{"formula": "trigonal InAlN2", "sg": "P3m1", "case": "-1.5% uniaxial strain parallel to [0001]", "xc": "CHGNet 0.3.0+D3(BJ) (machine-learned potential)", "energy relative to the unstrained cell [meV/atom]": 1.787, "uniaxial stress, positive in tension [GPa]": -2.962}
{"formula": "tetragonal Ba2SrSn3O9", "sg": "P4/mmm", "case": "-1.5% (001) biaxial strain", "xc": "PET-MAD-S 1.6+D3(BJ) (machine-learned potential)", "energy relative to the unstrained cell [meV/atom]": 7.068, "mean in-plane stress, positive in tension [GPa]": -5.689}
{"formula": "calcite-type ScBO3", "case": "+3.6% shear deformation between [0001] and [1-100]", "xc": "revPBE", "energy relative to the unstrained cell [meV/atom]": 2.956, "shear stress [GPa]": 2.496}
{"formula": "tetragonal TiTaO4", "sg": "I-4m2", "case": "-1.5% uniaxial strain parallel to [100]", "xc": "SevenNet-0 (machine-learned potential)", "energy relative to the unstrained cell [meV/atom]": 0.879, "uniaxial stress, positive in tension [GPa]": -1.603}
{"formula": "In6Se7", "sg": "P21/m", "case": "+1.6% biaxial strain in the (001) plane", "xc": "r2SCAN meta-GGA", "energy relative to the unstrained cell [meV/atom]": 2.967, "mean in-plane stress, positive in tension [GPa]": 1.136}
{"formula": "triclinic SiO2", "sg": "P1", "case": "-1.2% (001) biaxial strain", "xc": "DFT (PBEsol)", "energy relative to the unstrained cell [meV/atom]": 1.535, "mean in-plane stress, positive in tension [GPa]": -0.976}
{"formula": "WMoS2Se2", "sg": "Pm", "case": "+1% biaxial strain in the (001) plane", "xc": "PET-OMAD-S+D3(BJ) (machine-learned potential)", "energy relative to the unstrained cell [meV/atom]": 3.004, "mean in-plane stress, positive in tension [GPa]": 2.693}
{"formula": "orthorhombic Ta6NbC7", "sg": "Immm", "case": "+1% (010) biaxial strain", "xc": "PET-OMat-S (machine-learned potential)", "energy relative to the unstrained cell [meV/atom]": 4.869, "mean in-plane stress, positive in tension [GPa]": 6.741}